r²SCAN run on TaNbRh2Sn2 (space group Pm) finished: electron occupation of the 5s subshell per tin atom = 1.3, Sn 5s-band center vs. VBM (occupied states) = -7.53 eV, electron occupation of the 5p subshell per tin atom = 2.9, Sn 5p-band center vs. VBM (occupied states) = -2.50 eV
r²SCAN+U run on Sr3Fe2SnO9 (space group P-3m1) finished: electron occupation of the 2p subshell per oxygen atom = 5.1, oxygen 2p band centre (filled states only, Fermi level at zero) = -2.33 eV
r²SCAN run on Hf3Zr3GeSb2 (space group P-62m) finished: electron occupation of the 5d subshell per hafnium atom = 3.2, hafnium 5d band centre (filled states only, Fermi level at zero) = -2.11 eV, electron occupation of the 4d subshell per zirconium atom = 3.2, zirconium 4d band centre (filled states only, Fermi level at zero) = -2.19 eV, electron occupation of the 4s subshell per germanium atom = 1.3, germanium 4s band centre (filled states only, Fermi level at zero) = -9.54 eV
r²SCAN run on TiCuAuAl (space group F-43m) finished: electron occupation of the 3d subshell per titanium atom = 3.0, titanium 3d band centre (filled states only, Fermi level at zero) = -2.45 eV, electron occupation of the 3d subshell per copper atom = 9.7, copper 3d band centre (filled states only, Fermi level at zero) = -3.72 eV, electron occupation of the 5d subshell per gold atom = 9.5, gold 5d band centre (filled states only, Fermi level at zero) = -6.28 eV